At the G₀W₀@PBEsol level, Mn3Fe4Co8Ni [Pm-3m] (start: PBEsol) shows a lifetime of electrons at 2 eV by G0W0 from PBEsol of 3.8 fs, an inelastic mean free path of electrons at 2 eV by G0W0 from PBEsol of 1.0 nm, a lifetime of holes at 2 eV by G0W0 from PBEsol of 3.6 fs, an inelastic mean free path of holes at 2 eV by G0W0 from PBEsol of 0.5 nm, an inelastic mean free path of electrons at 5 eV by G0W0 from PBEsol of 1.1 nm and a ratio of majority to minority electrons' paths at 2 eV by G0W0 from PBEsol of 27.9.